| Compound | Symmetry | Functional | N(E_F) [per eV per atom] |
|---|---|---|---|
| Fe5Co6Ir | Cmmm | r2SCAN | 0.54 |